Simulation summary

| compound | system | functional | remark | highest harmonic wavenumber of the defect with the host atoms frozen [cm-1] | QTAIM charge of that Cl atom [e] |
|---|---|---|---|---|---|
| interstitial chlorine in amorphous InGaZnO4 | charge -1, as a chloride ion, with Cl bonded to Ga at 2.50 Å, In at 2.66 Å, Zn at 2.77 Å, In at 2.96 Å | r2SCAN | a learned potential made the glass | 264 | -0.70 |